{"compound": "PdPtIn2F12", "space_group": "C2/m", "method": "r2SCAN+D3(BJ)", "mean distance from Pt to its 6 nearest neighbours [Å]": 1.963, "mean distance from Pd to its 6 nearest neighbours [Å]": 2.172}
{"compound": "Ni2 Pt3 Sc1", "space_group": "Cmmm", "method": "DFT-r2SCAN", "mean distance from Pt to its 6 nearest neighbours [Å]": 2.585}
{"compound": "Pt2 S6 Sn1", "space_group": "C2/m", "method": "r2SCAN+D3(BJ)", "mean distance from Pt to its 6 nearest neighbours [Å]": 2.389}
{"compound": "Ir1 O6 Pt1 Sn1", "space_group": "Cm", "method": "r2SCAN+D3(BJ)", "mean distance from Pt to its 6 nearest neighbours [Å]": 2.036, "mean distance from Ir to its 6 nearest neighbours [Å]": 2.026}
{"compound": "Pd1 Pt7 Te12", "space_group": "Pm", "method": "DFT-PBEsol", "mean distance from Pt to its 6 nearest neighbours [Å]": 2.673, "mean distance from Pd to its 6 nearest neighbours [Å]": 2.687}
{"compound": "Ni1 Pd1 Pt2 S8", "space_group": "C2/m", "method": "HSE06+D3", "mean distance from Pt to its 6 nearest neighbours [Å]": 2.360, "mean distance from Pd to its 6 nearest neighbours [Å]": 2.362}